According to r²SCAN+rVV10, La6PtSb2 (space group P-62m) has a resistivity times mean free path along worst axis of 55.0 ×10⁻¹⁶ Ω m² and a spin polarisation of current of -1 %.
According to DFT-r2SCAN, HfTi2NiRh2Al3 (space group Amm2) has a resistivity times mean free path along worst axis of 177 ×10⁻¹⁶ Ω m².